Formula; Case; Method; Remark; Solution energy (taking up NH3 and giving off H2O) [eV per N]
vacuum-separated ZrO2 (101) slab containing 6 cation planes and constructed from the tetragonal structure (space group P42/nmc); indexed on a 3.6 × 3.6 × 5.2 Å cell, with 2 H2O taken up on each face, doped with 2 N for O and 1 O vacancy per 45 Å² cell, dopants in the second cation layer; one-shot HSE06 on r2SCAN+rVV10 orbitals and geometries; "not checked against measurements; includes a lasting rearrangement of the host"; 2.360